Calculations on orthorhombic Pca2_1 HfO₂ with Gd and Ge on 12.5% and 6.25% of the cation sites and compensating V_O on 3.12% of the O sites (mechanically free, single Hf₂₆Gd₄Ge₂O₆₂ SQS, monodomain, long axis as 1, polarization as 3, sign of P taken from the fluorite reference) with LDA (remark: not checked against measurements) yield an elastic constant C44 of 65 GPa, an elastic constant C55 of 45 GPa and an elastic constant C66 of 96 GPa.
Calculations on an S atom (bonded to H and C, and to Ge of the surface) of intact adsorbed EtSH on unpassivated germanium (100) in the p(2×2) tilted-dimer structure (adsorbed at a surface density of 0.78 × 10¹⁴ per cm²) with HSE06 ΔSCF on r²SCAN+rVV10 geometries (remark: not checked against measurements; less sure, as electrons probably drifted into a level that the hole pulls down) yield a core-level S 2p3/2 binding-energy shift (relative to S bonded to H and C in gaseous EtSH) of -0.28 eV.
With r²SCAN-D4/SMD//B3LYP-D4, we obtain for Ge-H bond scission by HF in GeH(GeH₃)₂-H (a Ge model cluster) in water (4 extra explicit H2O, [etchant] = 1 M, direct route, no adduct) (remark: this method missed its lab check) a Gibbs energy of the reactant complex relative to the separated reactants (25 °C) of 25.8 kJ/mol, a Gibbs energy of the transition state relative to the separated reactants (Ge-F forms, Ge-H breaks and 5 H transfers, 25 °C) of 125.8 kJ/mol and a Gibbs energy of the product complex relative to the separated reactants (25 °C) of 25.9 kJ/mol.
With r2SCAN, we obtain for (101̄4)[12̄10] symmetric tilt grain boundary in hcp Ti (remark: not checked against measurements; r2SCAN puts another bulk phase lower; may depend on the cell's size) a work of separation to the crystal's plain, relaxed faces of 3.55 J/m².
With HSE06 on r²SCAN geometries, we obtain for an O atom (bonded to 1 Ga and 2 Zn; 3.41 Å from the defect) at interstitial H (charge +1; as a hydroxyl; nearest metals Zn at 2.5 Å, Ga at 2.7 Å, In at 2.8 Å, Zn at 2.9 Å and Zn at 3.0 Å) in low-density non-crystalline InGaZnO₄ (mass density 5.53 g/cm³) (remark: such values missed their lab check; a learned potential made the glass; the sign means little, as η is near 1) a quadrupole coupling C_Q of ¹⁷O of 5.34 MHz.
With optB88-vdW//rev-vdW-DF2, we obtain for an adlayer of atomic F on Mo(321) (1.11 nm² cell) a mean formation energy per adsorbate (17.1 per nm², against F2(g)) of -3.87 eV and a mean formation energy per adsorbate (18.0 per nm², against F2(g)) of -3.80 eV.
Calculations on Si(OH)(NH₂)(SiH₃)₂ + H₂O₂ → Si(OH)(NH₂)(SiH₃)(OSiH₃) + H₂O (in water) (undissociated species, c = 1 mol/L, pure H2O as implicit solvent only) with r²SCAN-D4/SMD//B3LYP-D4 (remark: checked against only a few measurements) yield a Gibbs energy of reaction at 25 °C of -529.6 kJ/mol.
With B2GP-PLYP-D3(BJ)//ωB97X-D3(BJ), we obtain for the gas-phase dissociative electron attachment e⁻ + In(acac) → In + acac⁻ (acac: acetylacetonato) (remark: not checked against measurements) a thermochemical threshold energy at 0 K of 1.23 eV.